First-principles data

| crystal | system | method | remark | result |
|---|---|---|---|---|
| *HCOOH → *HCOO + *H on CH2CHCH2*-precovered Mo(110), 2.7 CH2CHCH2* nm⁻² | slab area 1.12 × 10⁻¹⁴ cm² per cell | harmonic transition-state theory on RPBE//rev-vdW-DF2 | any barrier to entering the layer is left out; further bonds break past the saddle | decadic logarithm of the reactive sticking coefficient at 300 °C in the absence of blocking by the layer -4.2 |
| clean (001)-oriented monoclinic HfO2 surface | C atom (bonded to 2 F and C) of intact adsorbed hexafluorobutadiene, at a coverage of 0.95/nm² | r²SCAN ΔSCF on r²SCAN+rVV10 geometries | its lab check passed, but had no case like this; the surface is metastable, as it has a lower form; at best metastable, as a reacted form is lower; a bond of the surface opens | binding energy Eb of the carbon 1s level with respect to the vacuum level of the surface without adsorbates (calibrated to one measured line) 295.42 eV |